Simulation summary

crystal  symmetry  functional  remark  formation energy from the elements [eV per atom]  experimental value
K$_{4}$PdPtS$_{4}$  Cm  PET-OMAD-S (machine-learned potential)  -  -0.94  -
Pb$_{2}$HfTiO$_{6}$  Imm2  SevenNet-l3i5+D3(BJ) (machine-learned potential)  -  -2.40  -
Al4SnSiTe2  I-4  rSCAN  doubtful: it includes the strain energy of another functional's geometry  -0.19  -
YZr2  R-3m  optPBE-vdW  -  0.10  -
Nb$_{2}$Se$_{5}$  C2/c  DFT (PBEsol)  -  -0.53  -
CsScS$_{2}$O$_{8}$  P$\bar{3}$m1  DFT-LDA  -  -2.41  CsScS2O8 (trigonal, anhydrous alum type, P321): formation enthalpy -619.4 kcal/mol (298 K, solution calorimetry)
Hf$_{3}$ZrCN$_{3}$  Immm  DFT (PBEsol)  -  -1.71  -
Sc$_{2}$PdAu  Fm$\bar{3}$m  RPA@r²SCAN  -  -0.85  -
SrLaAgGe  F-43m  WC  -  -0.50  -
MgScPtCu  F-43m  PET-MAD-S 1.6 (machine-learned potential)  -  -0.74  -
Pb$_{2}$Sn$_{2}$HgTe$_{5}$  Cm  SevenNet-l3i5 (machine-learned potential)  -  -0.29  -
Ta$_{2}$Nb$_{2}$CN  Imm2  r²SCAN+SOC  -  -0.70  -
MgHN  Ama2  DFT (PBEsol)  -  -0.70  -
Li$_{2}$AlRhO$_{4}$  P2/m  r2SCAN meta-GGA  -  -2.19  -
In$_{2}$Sb$_{2}$S$_{3}$Te$_{3}$  R$\bar{3}$m  TM  doubtful: it includes the strain energy of another functional's geometry  -0.36  -
chalcopyrite In$_{0.5}$Ga$_{0.5}$P  -  r2SCAN meta-GGA  -  -0.44  -